At the scalar-relativistic r²SCAN level, an isolated Mg⁰–Cd⁰ atom pair (lowest-lying state found, unrestricted orbitals) shows a number of excess majority-spin electrons at a distance of 2 Å of 0.00, a number of excess majority-spin electrons at a distance of 2.2 Å of 0.00, a number of excess majority-spin electrons at a distance of 2.4 Å of 0.00, a number of excess majority-spin electrons at a distance of 2.6 Å of 0.00, a number of excess majority-spin electrons at a distance of 2.8 Å of 0.00 and a number of excess majority-spin electrons at a distance of 3 Å of 0.00.